crystal & system & theory & remark & calculated change in the band gap (undoped host with as many holes in jellium) [eV] & rise of the absorption edge (undoped host with as many holes in jellium) [eV] & optical effective mass (undoped host with as many holes in jellium) [m_e] & unscreened plasma energy (undoped host with as many holes in jellium) [eV] \\
\hline
Si-substituted InP (F-43m, P-site dopant fraction 6.25%, dopant concentration 1.2×10²¹ cm⁻³) & ordered neutral dopants, r2SCAN+rVV10 lattice parameters of the pristine host, spin-orbit coupling neglected & r²SCAN & the same calculation in HSE06 missed its lab check & 0.024 & 0.541 & 0.547 & 1.76 \\